At the rVV10 level, an atomically thin sheet of SiBiTe3 in P-31m (N = 2 layers) shows an electron affinity of 4.29 eV.

According to r²SCAN, the (11-20) face of rubidium hexafluorobismuthate (RbBiF6) in R-3 (3.9 Å thick layer) has an electron affinity of 5.83 eV.

According to r2SCAN+D3(BJ)-ATM, the (110) face of CaBi2O4 in C2/m (13.3 Å thick layer) has an electron affinity of 3.43 eV.

According to HISS, the (010) surface of ZnSnPSb in Cc (12.7 Å film) has an electron affinity of 4.29 eV.

According to GGA-PBEsol, the (010) surface of Ga4Se3Te3 in Cm (4.0 Å film) has an electron affinity of 3.90 eV.

At the HSE level, the (11-20) face of AgMnSe2 in R3m (3.7 Å thick layer) (remark: not the ground state; doubtful) shows an electron affinity of 4.73 eV.

According to HSE, the (100) face of Li2BaGeO4 in I-42m (8.1 Å thick layer) has an electron affinity of 2.52 eV.

According to GGA-PBEsol, the (110) face of Sr2Mn2SnO8 in C2/m (5.2 Å thick layer) has an electron affinity of 3.36 eV.

At the r2SCAN+SOC level, the (100) face of calcium ferrate(IV) (CaFeO3) in Pnma (5.3 Å thick layer) shows an electron affinity of 5.41 eV.

At the HSE level, the (11-20) face of KLiMnCl6 in P312 (12.5 Å thick layer) (remark: doubtful: the cell's symmetry or starting geometry may have kept it from a lower structure) shows an electron affinity of 7.09 eV.

According to r²SCAN, the (100) face of Cd2SnSiP4 in I-4 (5.8 Å thick layer) has an electron affinity of 3.81 eV.

According to HSE, the (010) face of yttrium niobate (YNbO4) in P2/c (10.8 Å thick layer) has an electron affinity of 3.26 eV.